Simulation summary

With DFT (PBEsol), we obtain for Al$_2$RhLi (space group #225) (wavelength: 633, thickness: 10) a minimum principal-axis plasma energy ħω_p,min of 7.18 eV, a median-to-maximum ratio of the plasma frequencies along the three principal axes of 1, a R(633 nm) of 64 %, a plasmonic quality factor −ε$_1$/ε$_2$ at 633 nm of 1.38, a L* colour parameter of 68 and an a* (redness/greenness) of 20.

Calculations on NiY$_6$I$_{10}$ (space group #2) with r²SCAN+rVV10 yield an electron DOS mass of 1.40 m_e, an electron effective mass in the lightest direction of 0.63 m_e, an electron effective mass in the heaviest direction of 1.28 m_e, a splitting between the lowest and next conduction bands at the conduction band minimum of 0.80 eV, a valence-band DOS effective mass of 2.44 m_e and a lowest hole effective mass in any crystal direction of 0.98 m_e.